{"formula": "amorphous Ga-Zn oxide (Ga:Zn = 1:1)", "case": "Zn atom (with a share of the trapped electrons; neighbours O at 1.85 and 2.19 Å; nearest metal Ga at 2.41 Å; 3.82 Å from the defect) at interstitial H (charge -1; as a hydroxyl; nearest metals Zn at 2.4 Å, Ga at 2.5 Å, Ga at 2.6 Å, Zn at 2.7 Å and Ga at 3.0 Å)", "xc": "DFT (r2SCAN)", "remark": "such values missed their lab check; a learned potential made the glass; metals trap two of the electrons; includes a lasting rearrangement of the glass", "⁶⁷Zn quadrupolar coupling constant C_Q [MHz]": -44.6, "quadrupolar asymmetry": 0.81}
{"formula": "the gas-phase dissociative ionization e⁻ + W(CO)4(PMe3) → W(CO)3(PMe3)⁺ + CO + 2 e⁻", "xc": "B2GP-PLYP-D3(BJ)//ωB97X-D3(BJ)", "remark": "not checked against measurements", "thermochemical threshold at 0 K [eV]": 9.31}
{"formula": "zinc-blende GaP", "sg": "F-43m", "case": "Mg on Ga's site next to a vacancy of P, charge -3, spin 1/2, about Cs symmetry, nucleus: Ga with 3 P at 2.42 to 2.51 Å and 1 Mg at 2.95 Å, with the most spin, mean of 2 alike", "xc": "hybrid DFT (HSE06)", "remark": "the isotropic part lacks core polarization", "gallium-69 hyperfine parameter along the principal axis of weakest coupling [MHz]": 1858, "gallium-69 hyperfine parameter along the principal axis of second-strongest coupling [MHz]": 1873, "⁶⁹Ga principal hyperfine coupling constant (largest in magnitude) [MHz]": 1959}
{"formula": "In0.5Ga0.5As (110) surface, bare before adsorption, with 4.1 × 10¹⁴ Cl atoms/cm² adsorbed", "case": "reaction 1/2 Cl2(g) → Cl(surface), surface area of 1.46 nm² per cell", "xc": "HSE06//r2SCAN+rVV10", "remark": "r2SCAN+rVV10 missed its lab check on metals; a rebuilt layer, which a real surface needn't reach; the alloy is an ordered stand-in", "average reaction energy from zero to this coverage [eV]": -1.68, "coverage-averaged reaction energy, 2.7 nm⁻² → this coverage [eV]": -1.42}
{"formula": "amorphous In-Ga-Zn oxide (In:Ga:Zn = 5:1:6)", "case": "Zn atom (bonded to 4 O at 1.94 to 2.05 Å) (the higher in coupling of 2 such), defect-free, quenched sample 6", "xc": "r2SCAN with semicore states", "remark": "such values missed their lab check; a learned potential made the glass", "⁶⁷Zn quadrupolar coupling constant C_Q [MHz]": 22.4}
{"formula": "α-AlF3(01-12) at its sixfold-coordinated site", "case": "reaction Al* + 3 F* + 3 SiBr4(g) → Al vacancy + AlBr3(g) + 3 SiFBr3(g) at a top Al atom (originally bonded to 6 F), surface area of 1.92 nm² per cell", "xc": "RPBE//r2SCAN+rVV10", "remark": "r2SCAN+rVV10 missed its lab check on which materials etch", "energy change of the overall reaction per etched atom [eV]": 2.54}
{"formula": "bare GaN(10-10)", "case": "ordered monolayer of the phosphonic acid C11H23O3P (R-PO(OH)2 → RPO3H* + H*, R = undec-10-enyl, H* on a surface anion), 2.43 molecules per nm², 2 per cell", "xc": "r2SCAN+rVV10 on rev-vdW-DF2 geometries", "remark": "this kind of calculation missed its lab check; such changes were mostly too negative; protons moved, so the layer isn't quite the equation's product", "ΔΦ (vacuum level shift, no band bending) [eV]": 1.05}
{"formula": "splitting of the silicon model compound SiH2(SiH3)-SiH3 at the Si-Si bond by the OH⁻ anion in water", "case": "4 additional explicit H₂O, etchant at 1 mol L⁻¹, associative reaction path", "xc": "ωB97M-V/SMD//B3LYP-D4", "remark": "this method missed its lab check", "complexation free energy at 25 °C (reactant complex minus separated reactants) [kJ/mol]": 27.1, "Gibbs free energy of the first transition state (Si-O bond formation) relative to the separated reactants at 25 °C [kJ/mol]": 45.8, "free energy of intermediate 1 (adduct) at 25 °C with respect to the separated reactants [kJ/mol]": 33.8, "free energy of the second transition state (Si–Si bond breaking) with respect to the isolated reactants at 25 °C [kJ/mol]": 48.1, "second-intermediate free energy referenced to the free reactants (bond broken, entering group bonded to the centre, 25 °C) [kJ/mol]": 33.5, "G_rel of the 3rd TS (H transfer, T = 25 °C, zero at separated reactants) [kJ/mol]": 39.0}
{"formula": "ZrHfO4", "sg": "Pc", "case": "silver incorporated on the hafnium sublattice (Ag_Hf), polar orthorhombic phase, Hf and Zr in alternate (001) planes, charge 0, spin 1/2, about C1 symmetry, nucleus: O with 2 Hf at 2.10 to 2.14 Å, 1 Zr at 2.19 Å and 1 O at 2.20 Å, 2.2 Å from the atom with the most spin", "xc": "PBEsol on HSE06 geometries", "¹⁷O Fermi contact term [MHz]": -33.7, "¹⁷O anisotropic hfi parameter (A∥ − a)/2 [MHz]": -50.6, "oxygen-17 quadrupole coupling constant (QCC) [MHz]": -4.04, "site spin magnetisation (Voronoi-cell integration) [electrons]": 0.325}
{"formula": "rupture of the Si–O linkage of Si(OSiH3)(OH)F-OSiH3 (a molecular model of SiO2) in water on attack by HO2⁻ (whose O–O linkage stays intact)", "case": "3 additional explicit H₂O, etchant at 1 mol L⁻¹, associative reaction path", "xc": "PBE0-D3(BJ)/SMD//B3LYP-D4", "remark": "this method missed its lab check", "complexation free energy at 25 °C (reactant complex minus separated reactants) [kJ/mol]": -28.5, "Gibbs free energy of the first transition state (Si-O bond formation) relative to the separated reactants at 25 °C [kJ/mol]": 15.6, "G(adduct intermediate) − G(separated reactants) at 25 °C [kJ/mol]": -15.4, "ΔG‡(TS2) with respect to the separated reactants for Si–O bond scission at 25 °C [kJ/mol]": 38.3, "relative Gibbs energy of the post-reaction complex (25 °C, separated reactants as zero) [kJ/mol]": 0.8}
{"formula": "reaction Ir(C2H4)2(Cp)* → Ir(C2H4)(Cp)* + C2H4* on Si-terminated IrSi(011) (axes b < a < c)", "xc": "harmonic transition-state theory on r2SCAN+rVV10//rev-vdW-DF2", "remark": "the same calculation in rev-vdW-DF2 missed its lab check on barriers; the saddle has no imaginary mode on a rigid slab", "log10 k_fwd (s⁻¹) at 200 °C": 6.4, "log10 k_fwd (s⁻¹) at 300 °C": 8.0, "log10 k_fwd (s⁻¹) at 400 °C": 9.2, "common logarithm of the rate constant of the back reaction in s⁻¹ per site, at 300 °C and unit coverages": -3.3, "log10 γ at 300 °C, γ = reaction probability per gas-surface collision": 0.0}
{"formula": "OH-functionalized amorphous SiO2 (4.1 groups/nm²)", "case": "reaction O-H* + O-Y(OH)2* → (O)2Y(OH)* + H2O (condensation; following O-H* + YCp3 → O-Y(C5H5)2* + CpH and then O-Y(C5H5)2* + H2O → O-Y(C5H5)(OH)* + CpH and then O-Y(C5H5)(OH)* + H2O → O-Y(OH)2* + CpH; the grafted Y is bonded to two O and one OH of the surface), in-plane supercell area of 1.45 nm²", "xc": "r2SCAN+rVV10", "remark": "a surface group had already gained or lost an atom, unlike in the equation; may be largely strain; one patch of a glass that a learned potential made; the starting fragment isn't quite the equation's", "highest occupied level of the slab relative to the vacuum level after the reaction and removal of any gaseous product [eV]": -7.16, "position of the reacted slab's lowest empty electronic state relative to E_vac after release of any product gas [eV]": -1.51, "outward dipole moment change Δμ per cell after the reaction step, relative to the surface before it, excluding any gas-phase product [e Å]": 0.67}
{"formula": "first transition state in the aqueous cleavage of the Si-O bond of SiF-O at a corner of the prism Si6O9, on the edge between its two triangles, whose other corners bear H (a cluster model of SiO2) by OH⁻", "case": "3 further explicit waters, etchant at 1 mol/L, associative path; at this point: Si-O forms and H transfer", "xc": "B3LYP-D4/C-PCM", "r(Si–O_leaving) [Å]": 1.621, "magnitude of the imaginary frequency ν‡ [1/cm]": 74, "internuclear distance of the nascent Si–O bond [Å]": 2.636, "entering group–reaction centre–leaving group angle [deg]": 78}
{"formula": "InP", "sg": "F-43m", "case": "Si_P substitutional defect in the P core of a 60° full dislocation, Burgers vector 1/2⟨110⟩, line along ⟨110⟩, glide plane (111), core structure: glide set, with a 5/7 ring and a single period, one defect per 16.7 Å of line", "xc": "DFT (r2SCAN)", "remark": "not checked against measurements", "bulk defect level (0/-1) above E_v [eV]": 0.08}
{"formula": "one Cd atom on free-standing monolayer 1H-WSe2 with two neighbouring Se vacancies in the upper face", "xc": "r2SCAN+rVV10", "remark": "not checked against measurements; assumes that the spin changes freely", "energy barrier for penetration through the sheet from above, measured from the landing site [eV]": 4.12, "activation energy for passing through the sheet from below, starting from the landing site [eV]": 3.84}
{"formula": "an O vacancy with added NH near the interface of Al2O3 on GaN(0001)", "case": "0.8 Å into the amorphous Al2O3 from interface 1, the Ga face, (0001), of GaN against Al2O3", "xc": "DFT (r2SCAN)", "remark": "one site in one model; not checked against measurements", "E_B vs. free NH radical, positive if bound, constant charge +1 [eV]": 4.28, "E_B vs. free NH radical, positive if bound, constant charge 0 [eV]": 6.26, "binding energy relative to the gas-phase NH radical (positive when bound), Fermi energy at the CBM of GaN [eV]": 6.26}
{"formula": "amorphous InGaZnO4", "case": "In atom (bonded to 5 O; 3.54 Å from the defect) at an O vacancy (charge +2; the missing O was bonded to 1 In, 1 Ga and 2 Zn; nearest metals Zn at 1.9 Å, Ga at 2.0 Å, Zn at 2.4 Å, In at 2.5 Å and Ga at 3.2 Å)", "xc": "DFT (r2SCAN)", "remark": "such values missed their lab check, which had only other elements; a learned potential made the glass", "¹¹⁵In quadrupolar coupling constant C_Q [MHz]": -181, "quadrupolar asymmetry": 0.52}
{"formula": "diamond (C)", "case": "germanium-beryllium pair (Ge_C–Be_C), charge -1, spin 1/2, about C3v symmetry, nucleus: Be with 3 C at 1.61 Å and 1 Ge at 1.88 Å, part of the defect, 1.88 Å from the atom with the most spin", "xc": "hybrid DFT (HSE06)", "smallest-magnitude principal ⁹Be hyperfine value [MHz]": -18, "middle in absolute value of the three ⁹Be principal hyperfine couplings [MHz]": -18, "largest in absolute value of the three ⁹Be principal hyperfine couplings [MHz]": -31.6}
{"formula": "amorphous In-Ga-Zn oxide (In:Ga:Zn = 3:1:1)", "case": "Zn atom (neighbours O at 1.99, 2.01 and 2.04 Å; H at 1.63 Å; nearest metal Zn at 3.16 Å; 1.63 Å from the defect) at interstitial H (charge -1; as H on metal; nearest metals Zn at 1.6 Å, In at 2.3 Å, In at 2.6 Å, Zn at 3.7 Å and Ga at 3.7 Å)", "xc": "r2SCAN ΔSCF", "remark": "not checked against measurements; a learned potential made the glass; usually not the lowest form at this charge; includes a lasting rearrangement of the glass; without the cell's charged background, about 0.2 eV higher per unit of positive charge", "Zn 2p core-level shift (CLS) from the mean Zn binding energy in the pristine film [eV]": 0.01}
{"formula": "Ge dangling bond back-bonded to three Ge atoms near the GeO2/Ge(001) interface", "case": "1.5 Å into the Ge from interface 2, total charge 0, reaction: Ge• + HF → Ge-F + H", "xc": "HISS", "remark": "one path at one site in one model; not checked against measurements", "E(separated products) − E(separated reactants) [eV]": 1.69}
{"formula": "W", "sg": "Pm-3n", "case": "Li migration by the interstitial mechanism", "xc": "PBEsol on r2SCAN geometries", "remark": "the same calculation in r2SCAN missed its lab check", "maximum saddle-point energy along the path, referenced to the guest atom on a substitutional site [eV]": 3.50}
{"formula": "amorphous form of In2O3", "case": "In atom (bonded to 5 O; to 6 O without the defect; 3.84 Å from the defect) at interstitial H (charge +1; as a hydroxyl; nearest metals In at 2.4 Å, In at 2.4 Å, In at 2.5 Å, In at 2.7 Å and In at 3.5 Å)", "xc": "DFT (r2SCAN)", "remark": "not checked against measurements; a learned potential made the glass; the structure isn't a minimum in HSE06; without the cell's charged background, about 0.2 eV higher per unit of positive charge; with the core hole its sign may differ", "initial-state In 1s core-level shift (CLS) from the mean In binding energy in the defect-free film [eV]": 0.25, "In 1s BE shift (initial state only, same atom, defective minus pristine) [eV]": 0.30}
{"formula": "diamond-cubic Ge", "sg": "Fd-3m", "case": "Sn on Ge's site next to interstitial Li, at the measured lattice, charge +1, C2v symmetry, local vibrational mode: the highest of 3", "xc": "hybrid DFT (HSE06)", "harmonic vibrational frequency (64-site supercell, single k-point) [1/cm]": 375}
{"formula": "elementary step N2O* ⟶ N2* + O* on a Rh(111) surface precovered with hexafluoroacetylacetonate at 1.3 nm⁻²", "case": "1.57 nm² cell, hfac: hexafluoroacetylacetonate", "xc": "rev-vdW-DF2", "N-O bond length in the transition state (breaking bond) [Å]": 1.55, "rigid-slab imaginary frequency at the first-order saddle point, given as a positive number [1/cm]": 511, "net Bader charge on the adsorbate in the activated complex [e]": -0.67, "ZPE(TS) − ZPE(reactant state) [eV]": -0.04}